* F GB diffusion, Σ5 (001) twist boundary in fcc Ir: r2SCAN (remark: this method missed its lab check) migration energy of the F–vacancy pair on Ir sites along [310] 1.91 eV, migration energy of the F–vacancy pair on Ir sites along [-130] 1.92 eV, interstitial F Em ∥ [310] 1.53 eV, interstitial F Em ∥ [-130] 1.75 eV